Computed values

Formula, Symmetry, Method, Calculated band-gap energy [eV]
K2TiSeS2, Cmcm, DFT-HSE06, 1.85
Ti9SnO20, C2/m, DFT-HSE06, 3.44